First-principles data

cubic Cs2RbFeF6 [#225], Cd substitutional on Fe (CdFe), site fraction 1/4 | r2SCAN (remark: doubtful: the moment doesn't fit the electron count, so bands are partly filled on this k-mesh) | net spin magnetic moment per cell: 14.11 μ_B | max. atomic spin moment ms: 4.037 μ_B
(100) monoclinic TaW5 surface [#12], 9.5-Å-thick slab | HSE06 | WF: 4.1 eV